Calculated properties

According to HSE06 ΔSCF on r²SCAN geometries, a Zn atom (neighbours O at 1.91, 1.96, 2.00 and 2.08 Å; nearest metal Zn at 2.89 Å; 2.42 Å from the defect) at an O vacancy (charge +2; the missing O was bonded to 1 In, 1 Ga and 2 Zn; nearest metals In at 2.4 Å, Zn at 2.4 Å, Ga at 2.6 Å, Zn at 3.0 Å and Zn at 3.2 Å) in amorphous InGaZnO4 (cooled at 270 K/ps) (remark: not checked against measurements; a learned potential made the glass; without the cell's charged background, about 0.2 eV higher per unit of positive charge) has a zinc 2p core-level binding energy minus its mean value in the film without defects of 0.28 eV.